{"compound": "Cu₂ZrSe₂S", "space_group": "C2/m, #12", "method": "r2SCAN meta-GGA", "mean Bader charge (Cu) [e]": 0.37, "mean Bader charge (Zr) [e]": 1.99, "mean Bader charge (Se) [e]": -0.80, "mean Bader charge (S) [e]": -1.12}
{"compound": "ScGeNbO₆", "space_group": "P4₂nm, #102", "method": "HSE06 hybrid DFT", "calculated band gap [eV]": 3.65}
{"compound": "LiBiAs2O7", "space_group": "C2", "method": "r2SCAN meta-GGA", "hole mass (at 20° from [101]) [m_e]": 0.97, "hole mass (along b) [m_e]": 1.2, "hole mass (along [10−1]) [m_e]": 5.2}
{"compound": "NiAu₂Sn₄", "space_group": "R3̄m, #166", "method": "r2SCAN meta-GGA", "interband ε2 (0.5 eV)": 83, "interband ε2 (0.75 eV)": 70, "interband ε2 (1 eV)": 50, "interband ε2 (1.25 eV)": 33, "interband ε2 (1.5 eV)": 28, "interband ε2 (2 eV)": 28}
{"compound": "Ti₆RuRh₅", "space_group": "Immm, #71", "system": "recoil-free γ-ray resonance absorption by ruthenium-99", "method": "r2SCAN meta-GGA", "isomer shift against Ru metal (Ru) [mm/s]": 0.03, "quadrupole coupling (Ru) [mm/s]": -0.19, "field gradient Vzz (Ru) [×10²¹ V/m²]": -2.47, "field gradient's asymmetry (Ru)": 0.22}
{"compound": "CaPd₂Si₃", "space_group": "C2/m, #12", "method": "r2SCAN meta-GGA", "interband ε2 (0.5 eV)": 83, "interband ε2 (0.75 eV)": 53, "interband ε2 (1 eV)": 36, "interband ε2 (1.25 eV)": 24, "interband ε2 (1.5 eV)": 21, "interband ε2 (2 eV)": 17}
{"compound": "VFe₆Si₅", "space_group": "Immm, #71", "method": "r2SCAN meta-GGA", "remark": "metallic, and in good metals electrons carry most of the heat", "bulk over shear modulus": 1.61, "longitudinal sound speed [km/s]": 8.03, "transverse sound speed [km/s]": 4.68, "mean sound speed [km/s]": 5.19, "Debye temperature [K]": 707, "minimum lattice thermal conductivity [W/(m K)]": 2.0}
{"compound": "Rb₆CuSi₂O₈", "space_group": "P1̄, #2", "method": "r2SCAN shifted to the HSE06 gap", "onset of direct absorption at 1 per μm [eV]": 3.77, "calculated onset above band gap [eV]": 0.01, "onset of direct absorption at 10 per μm [eV]": 5.38, "direct absorption at 589 nm [per μm]": 0.00, "efficiency of an ideal solar cell 0.5 μm thick by direct absorption [%]": 0.1}
{"compound": "Pd₆Ag₂S", "space_group": "Fm3̄m, #225", "method": "r2SCAN meta-GGA", "volume [Å³ per atom]": 16.0}
{"compound": "Sc₃RuSi₃", "space_group": "C2/m, #12", "method": "r2SCAN meta-GGA", "bulk modulus [GPa]": 122}
{"compound": "AgPdBr₅", "space_group": "C2/c, #15", "method": "r2SCAN+rVV10", "states at the Fermi level per eV per atom of its element (Ag 4d)": 0.46, "states at the Fermi level per eV per atom of its element (Pd 4d)": 0.24, "states at the Fermi level per eV per atom of its element (Br 4p)": 0.37}
{"compound": "LaAuAl₄", "space_group": "Cmcm, #63", "method": "r2SCAN meta-GGA", "volume [Å³ per atom]": 19.9}
{"compound": "VP₂O₇", "space_group": "P1̄, #2", "method": "r2SCAN+U", "electron effective mass [electron masses]": 18.00}
{"compound": "BaIrIn", "space_group": "C2/m", "method": "r2SCAN meta-GGA", "nearest neighbours (Ir–Ir) [Å]": 2.55, "nearest neighbours (Ir–In) [Å]": 2.74, "nearest neighbours (Ba–Ir) [Å]": 2.98}
{"compound": "La2RuZn6", "space_group": "C2/m", "method": "r2SCAN meta-GGA", "permittivity at 633 nm (ε1)": -3.0, "permittivity at 633 nm (ε2)": 21}
{"compound": "CsBiCuBr₆", "space_group": "P1, #1", "method": "r2SCAN+rVV10", "electron effective mass [electron masses]": 5.60}